Calculated properties

MgZn3Se4 [P-43m], As on Se's site, an ordered alloy / r2SCAN / arsenic Bader net charge at a total defect charge of +2 -0.28 e / arsenic Bader net charge at a total defect charge of 0 -0.82 e / arsenic Bader net charge at a total defect charge of -1 -1.14 e
cubic ordered Ga$_{0.75}$Al$_{0.25}$P [P-43m], As interstitial defect, atomically ordered alloy / r2SCAN / arsenic Bader net charge at a total defect charge of -1 -0.79 e